Calculations on ZrVS2 (space group Pmma, #51) with PBEsol yield a total magnetic moment per atom of 0.0 Bohr magnetons per atom.
Calculations on RbVBr3 (space group P63/mmc, #194) (+1.5% uniaxial strain along [1-100]) with LDA yield a total magnetic moment per atom of 0.6 Bohr magnetons per atom.
With TM, we obtain for CrCo3 (space group Pmmm, #47) (remark: doubtful) a total magnetic moment per atom of 0.6 Bohr magnetons per atom.
With PBEsol, we obtain for Co4Ga (space group I4/m, #87) (-1.2% biaxial strain in the (001) plane) a total magnetic moment per atom of 1.0 Bohr magnetons per atom.
Calculations on MnFe4 (space group C2/m, #12) (+3.6% biaxial strain in the (001) plane, other dimensions held) with r²SCAN yield a total magnetic moment per atom of 2.8 Bohr magnetons per atom.
Calculations on CoIr (space group P3m1) with HSE06 yield a total magnetic moment per atom of 1.2 Bohr magnetons per atom.
Calculations on Mn2Fe3Ga4 (space group P-3m1, #164) (at 12 GPa) with HSE06 yield a total magnetic moment per atom of 1.7 Bohr magnetons per atom.
With LDA, we obtain for CrCuPd6 (space group P4/mmm, #123) (remark: not the ground state) a total magnetic moment per atom of 0.3 Bohr magnetons per atom.
With PBEsol, we obtain for Mn2Fe5Pd (space group P4mm, #99) a total magnetic moment per atom of 1.8 Bohr magnetons per atom.
Calculations on Sr4TlV3O12 (space group I4/mmm) with r²SCAN yield a total magnetic moment per atom of 0.1 Bohr magnetons per atom.
With PBEsol, we obtain for Y2Fe3Al (space group R-3m) a total magnetic moment per atom of 0.0 Bohr magnetons per atom.
With r²SCAN, we obtain for CoCu (space group P3m1, #156) a total magnetic moment per atom of 0.9 Bohr magnetons per atom.
Calculations on Gd2CuO4 (space group I4/mmm) (at 8 GPa) with HSE06 (remark: doubtful: a missing or small moment may come from starting with too little spin, or none) yield a total magnetic moment per atom of 2.0 Bohr magnetons per atom.
With PBEsol, we obtain for Co2NiAg3 (space group P3m1, #156) (-1% biaxial strain in the (0001) plane) a total magnetic moment per atom of 0.7 Bohr magnetons per atom.
With HSE06, we obtain for HfCrRuAl (space group F-43m) (+0.8% biaxial strain in the (111) plane) a total magnetic moment per atom of 0.8 Bohr magnetons per atom.
With r²SCAN, we obtain for FeMg6Ge2 (space group P-62m, #189) (-4.5% biaxial strain in the (11-20) plane, other dimensions held) a total magnetic moment per atom of 0.2 Bohr magnetons per atom.
Calculations on CsMnOSe (space group P4/nmm, #129) with LDA (remark: not the ground state) yield a total magnetic moment per atom of 1.0 Bohr magnetons per atom.
Calculations on CaFe2Si2 (space group I4/mmm, #139) (at 2 GPa) with r²SCAN+SOC yield a total magnetic moment per atom of 0.8 Bohr magnetons per atom.
With LDA, we obtain for Ca2V3O8 (space group C2/m, #12) (+1.5% biaxial strain in the (001) plane) a total magnetic moment per atom of 0.2 Bohr magnetons per atom.
With CAM-B3LYP, we obtain for Ho2CN2O2 (space group P-3m1, #164) (at 10 GPa) a total magnetic moment per atom of 1.1 Bohr magnetons per atom.
Calculations on VSn3Se8 (space group P-3m1, #164) with r²SCAN+D3(BJ) yield a total magnetic moment per atom of 0.1 Bohr magnetons per atom.
Calculations on TlAgMnSnCl6 (space group R3, #146) (on the lattice of TlAgMnSnBr6) with HSE06 yield a total magnetic moment per atom of 0.5 Bohr magnetons per atom.
With HSE06, we obtain for Co3Al4 (space group I4/mmm, #139) a total magnetic moment per atom of 0.6 Bohr magnetons per atom.
With LDA, we obtain for V4FeIr5 (space group P4/mmm) (remark: doubtful: the run may have ended in a false, metastable or unconverged electronic or spin state) a total magnetic moment per atom of 0.0 Bohr magnetons per atom.